First-principles data

WC run on monoclinic ordered Sn0.5Ge0.5Si2N4 (Pm, No. 6), Ga dopant on a Si site (GaSi) (site 3 of 4), site fraction 1/8 (remark: doubtful: the moment doesn't fit the electron count, so bands are partly filled on this k-mesh) finished: net spin magnetic moment per cell = 0.670 μ_B, maximum atom-resolved spin moment = 0.099 μ_B
HISS run on trigonal Mn2CdBr6 (P-31m, No. 162), 2D form, 2-layer slab finished: E_vac − E_CBM = 3.10 eV
PBEsol run on monoclinic ordered Mo2As2.5P0.5 (Cm, No. 8) finished: atomic volume = 17.1 A^3/atom
LDA run on Mo2SnS6 (P3m1), neutral S vacancy (site 4 of 6), 36-atom cell finished: calculated gap between the highest occupied and lowest unoccupied levels = 0.000 eV
MACE-MPA-0 (machine-learned potential) run on MgO2 (Pa-3), Ca substituting for Mg, 1 in 16 finished: substitution energy = -0.52 eV
HSE06 run on tetragonal Zn2BeMgO4 (I-42m, No. 121) finished: calculated widest band gap in the vicinity of the Fermi level = 3.960 eV, calculated gap between the highest occupied and lowest unoccupied levels = 3.960 eV
HSEsol run on CaZn (R-3m), (11-20) surface, 10.9 Å film finished: calculated Eg = 0.00 eV
PBEsol run on cubic Hg3BeS4 (P-43m, No. 215) finished: me* = 0.08 m₀
r2SCAN run on tetragonal NiPd2Sc (P4/mmm, No. 123), neutral Pd-on-Sc antisite (PdSc), 32-atom simulation cell, with respect to the elemental phases (remark: doubtful: it includes the strain energy of another functional's geometry) finished: formation energy E_f = 3.12 eV
optB88-vdW run on orthorhombic Zn6Pt5 (Immm, No. 71), neutral Pt-on-Zn antisite (PtZn) (12-fold site), Zn-rich case, periodic cell with 33 atoms (remark: doubtful: it includes the strain energy of another functional's geometry) finished: formation energy E_f = 2.16 eV
r2SCAN run on cubic Rh3Cr (Pm-3m, No. 221), As dopant on a Rh site (AsRh), site fraction 1/24 (remark: doubtful: a reported test of magnetic order or of stability may not show what is said of it) finished: substitution energy = -0.62 eV
r2SCAN+SOC run on rhombohedral CuBa (R-3m, No. 166), Y dopant on a Ba site (YBa), site fraction 1/14 (remark: doubtful: it includes the strain energy of another functional's geometry) finished: substitution energy = 0.17 eV
PET-OMat-S (machine-learned potential) run on monoclinic Sn6Cu2Au3Co (C2/m, No. 12) (remark: without LO-TO splitting) finished: ω_max(Γ) = 229 cm^-1
PBEsol run on monoclinic ordered Ge0.8Si0.2 (C2/m, No. 12) finished: formation energy = 0.01 eV per atom
HSE06 run on MgTiF6 (R-3), Zr substituting for Ti, 1 in 4 finished: calculated widest band gap in the vicinity of the Fermi level = 6.870 eV, calculated gap between the highest occupied and lowest unoccupied levels = 6.870 eV
r2SCAN run on cubic InIr3B (Pm-3m, No. 221), neutral In vacancy (VIn), 40-atom simulation cell, with respect to the elemental phases finished: formation energy E_f = 2.74 eV